With HSE06 on r²SCAN geometries, we obtain for an O atom (bonded to 3 Ga; 2.87 Å from the defect) at interstitial H (charge -1; as a hydroxyl; nearest metals Zn at 2.4 Å, Zn at 2.4 Å, Ga at 2.5 Å, In at 2.9 Å and Ga at 2.9 Å) in low-density a-InGaZnO4 (ρ = 5.53 g/cm³) (remark: such values missed their lab check; a learned potential made the glass; metals trap two of the electrons, and in HSE06 such forms are almost never as stable as charge +1; includes a lasting rearrangement of the glass) a quadrupole coupling C_Q of ¹⁷O of 5.93 MHz.